First-principles data

| Formula | Symmetry | System | Theory | Remark | Result |
|---|---|---|---|---|---|
| AlN(0001) with F:Al(top) = 3:4 after 6.0 HF per nm² have adsorbed | - | 1.00 nm² surface cell | r2SCAN+rVV10 | a rebuilt layer, which a real surface needn't reach; the polar slab has an unscreened field | mean Bader charge before the modification (surface N bonded to 1 H of the added atoms) -2.47 e; mean Bader charge after the modification (surface N bonded to 1 H of the added atoms) -2.03 e; mean length of the intact back bonds to Al before the modification (surface N bonded to 1 H of the added atoms) 1.898 Å; mean length of the intact back bonds to Al after the modification (surface N bonded to 1 H of the added atoms) 1.907 Å |
| a bilayer of MoSSe (S-Mo-Se from the bottom) on MoSSe (Se-Mo-S from the bottom) in AbA BcB stacking | - | at +4% biaxial strain, sites lettered from the bottom, anions in capitals | HSE06 on r2SCAN+rVV10 geometries | not checked against measurements | calculated band gap 0.59 eV |
| SiHSiH(ads) → 2 SiH(ads) on Rh(100) | - | - | rev-vdW-DF2 | - | Si-Si distance in the transition state (breaking bond) 4.09 Å; magnitude of the transition state's imaginary frequency (rigid slab) 130 cm-1; net Bader charge on the adsorbate in the transition state 1.51 e; zero-point correction to the forward barrier -0.03 eV |
| α-cristobalite SiO2(101) surface with 4.9 single silanol groups per nm² | - | gain peak (mostly the bend of OH bonded to Al and Si) in the infrared difference spectrum (after less before, reacting groups only, field normal to the surface, 20 cm-1 line width) of the step Al-O-H* + HfCl4 → Al-O-HfCl3* + HCl (earlier: AlMe3 monomer binds at O-H and loses Me as CH4, then H2O replaces the grafted group's Me with OH, releasing CH4 (twice)), cell area 1.6 nm² | r2SCAN+rVV10 | such values missed their lab check in r2SCAN+rVV10; the product may have lower forms | harmonic wavenumber 1213 cm-1 |
| monoclinic Ga2O3 | - | vacancy–In defect pair (V_{Ga}–In_{Ga}), charge -1, spin 1, on the Ga site with 4 O at a mean 1.84 Å and the Ga site with 6 O at a mean 2.00 Å, about Cs symmetry, nucleus: In with 6 O at 2.08 to 2.23 Å, part of the defect, 3.51 Å from the atom with the most spin | PBEsol on HSE06 geometries | the isotropic part lacks core polarization | isotropic ¹¹⁵In hyperfine coupling a -1.81 MHz; axial ¹¹⁵In hyperfine coupling b (A∥ = a + 2b) 0.13 MHz |
| (0001) face of beta-Si3N4 carrying 6.0 NH2 sites and 6.0 NH sites per nm² | - | band of the symmetric N-H stretch of weakly hydrogen-bonded NH2 bonded to Si (2 modes per cell) at the reacting site after the step N-MoF5* + NH3 → N-MoF4(NH2)* + HF (earlier: MoF6 binds at N-H and loses F as HF; one surface proton had also moved), cell area 1.5 nm² | DFT (PBEsol) | not checked against measurements; the product may have lower forms; rough, from few k-points | infrared intensity (per cell, summed over both in-plane directions) 220 km/mol |
| Sb substituting for Si at the coincidence interface of Si-terminated CoSi2(111) with Ti(0001) | - | substituting for Si 0.9 Å from the interface plane, one solute atom per 0.86 nm², matched at 7:12 surface cells, rotated by 10.9°, Ti strained by -2.2% and -2.2% | r2SCAN meta-GGA | not checked against measurements; an idealized interface, with no sites tried inside the Ti; the partner has distorted; the host has moments that may be an artifact; the interface was relaxed in a higher electronic state | segregation energy from a substitutional site in bulk CoSi2 (negative if bound) -0.44 eV |
| InP | F-43m, #216 | cadmium on the indium sublattice at the In-core 30° Shockley partial dislocation, Burgers vector 1/6⟨112⟩, line along ⟨110⟩, glide plane (111), core structure: glide set, with its core atoms paired along the line, one defect per 16.7 Å of line | HSE06 on r2SCAN geometries | the same calculation in r2SCAN missed its lab check in Si; includes the potential of a charged line, which depends on the cell | binding energy to the dislocation (positive if they attract, Fermi level 0.83 eV above the valence band) 0.90 eV; binding energy to the dislocation (positive if they attract, Fermi level 1.33 eV above the valence band) 0.03 eV |
| elementary step MoO2Br2* → MoO2Br* + Br* on Al-covered Mo(110) with 14.3 preadsorbed Al atoms per nm² | - | surface cell area 1.12 nm² | harmonic transition-state theory on r2SCAN+rVV10//rev-vdW-DF2 | the same calculation in rev-vdW-DF2 missed its lab check on clean surfaces' barriers; may be too fast, as any rise to the separated fragments isn't counted | log10 of the reaction probability per collision from the gas (300 °C) 0.0 |
| amorphous Ga-Zn oxide (Ga:Zn = 1:5) | - | 11 O atoms (those within 4 Å of the defect) at interstitial H (charge -1; as H on metal; nearest metals Zn at 1.7 Å, Zn at 2.0 Å, Zn at 2.4 Å, Zn at 2.5 Å and Zn at 2.9 Å) | r2SCAN meta-GGA | not checked against measurements; a learned potential made the glass; usually not the lowest form at this charge; without the cell's charged background, about 0.2 eV higher per unit of positive charge | mean initial-state O 1s binding-energy shift (relative to the same atoms without the defect) -0.09 eV |
| interstitial H near the Si(111)/Si3N4 interface | - | 3.1 Å from interface 2 in a-Si3N4, bonded to 2 Si for q = +1 and to 1 Si for q = -1 | HISS | one site in one model; includes a wider rearrangement of the stack; the H stays a proton, with its electrons on the stack's own atoms; not converged with the cell's size; its depth differs with its charge; the same calculation in HSE06 missed its lab check | effective correlation energy U (charge 0) -1.05 eV |
| an O vacancy near the interface of Al2O3 on In-terminated InP(001) | - | 3.5 Å into the amorphous Al2O3 from interface 1, the upper cation-terminated (001) face of InP against Al2O3, at a site bonded to 3 Al | HSE06 hybrid DFT | one site in one model; one charge is only metastable; includes a wider rearrangement of the stack; a lower structure may be missing; this method missed its lab check | transition level above valence band of InP (+2/+1) 2.55 eV; transition level below conduction band of InP (+2/+1) -1.23 eV; transition level above valence band of amorphous Al2O3 (+2/+1) 4.10 eV; transition level below conduction band of amorphous Al2O3 (+2/+1) 1.33 eV; transition level above valence band of InP (+2/0) 1.66 eV; transition level below conduction band of InP (+2/0) -0.34 eV |
| HfO2 | Pca21, #29 | H–La defect pair (H_{i}–La_{Hf}), charge +1, spin 1/2, about C1 symmetry, nucleus: O with 3 Hf at 2.03 to 2.15 Å, 4.54 Å from the atom with the most spin | HSE06 hybrid DFT | a lower, rearranged state exists; the electron may be partly the host's own | isotropic ¹⁷O hyperfine coupling a -3.14 MHz; axial ¹⁷O hyperfine coupling b (A∥ = a + 2b) -3.67 MHz; quadrupole coupling eQVzz/h of ¹⁷O 1.55 MHz; field-gradient asymmetry η 0.68; net spin on the atom (in its Voronoi cell) 0.020 electrons; net s spin on the atom (in its PAW sphere) 0.001 electrons |
| outward diffusion of Cl at the Co/Si-terminated CoSi2(110) surface | - | 1.2 Cl atoms/nm², from its most stable site up to 2.15 Å deep to that on the surface | rev-vdW-DF2 | not checked against measurements; metastable, as a structure with a displaced host atom lies over 1 eV lower; a lower route may have been missed; the saddle leads to a state with a displaced host atom; not the effective barrier, as the route passes a lower minimum that would trap the atom | energy of the saddle point relative to the starting site (without zero-point energy) 0.01 eV |
| reaction HfHCpN* → HfHN* + (Cp)* on Hf/N-terminated HfN(100) | - | - | r2SCAN+rVV10//rev-vdW-DF2 | the same calculation in rev-vdW-DF2 missed its lab check; DFT didn't follow the whole path | activation barrier from the adsorbed reactant 1.62 eV |
| (Bi, Sc) co-substituted perovskite CaTiO3 (2 Bi on Ca sites and 2 Sc on Ti sites per 8 formula units) | - | one special quasirandom structure, stress-free, space group P1, pseudo-cubic axes ordered a ≤ b ≤ c | DFT (PBEsol) | not checked against measurements; the perovskite cell's tilts and polarity may come from its cation order | mean bond angle at the anions that join octahedra 151.7 degrees; largest deviation of a cell angle from 90° 1.2 degrees |